Calculated properties

## KNb(BO3)2 [R-3c]
r2SCAN+rVV10 results
remark: without LO-TO splitting
highest phonon wavenumber at q = 0 (without LO–TO splitting): 1230 cm⁻¹

## potassium trifluorostannate(II) (KSnF3) [R3c]
DFT (r2SCAN) results
remark: without LO-TO splitting
highest phonon wavenumber at q = 0 (without LO–TO splitting): 467 cm⁻¹

## LiBaPO4 [P31c]
DFT (r2SCAN) results
remark: without LO-TO splitting
highest phonon wavenumber at q = 0 (without LO–TO splitting): 1086 cm⁻¹

## digallium pentatelluride (Ga2Te5) [I4/m]
r2SCAN+rVV10 results
remark: without LO-TO splitting
highest phonon wavenumber at q = 0 (without LO–TO splitting): 235 cm⁻¹

## rhombohedral lanthanum tungsten nitride
DFT (r2SCAN) results
remark: without LO-TO splitting
highest phonon wavenumber at q = 0 (without LO–TO splitting): 983 cm⁻¹

## Na13Mg4(CO3)8Cl5 [F23]
DFT (r2SCAN) results
remark: without LO-TO splitting
highest phonon wavenumber at q = 0 (without LO–TO splitting): 1561 cm⁻¹

## KVMoO6 (potassium vanadium molybdenum oxide) [Cm]
r2SCAN+rVV10 results
remark: without LO-TO splitting
highest phonon wavenumber at q = 0 (without LO–TO splitting): 995 cm⁻¹

## LiCd2Br2Cl3 [P3m1]
r2SCAN+D4 results
remark: without LO-TO splitting
highest phonon wavenumber at q = 0 (without LO–TO splitting): 430 cm⁻¹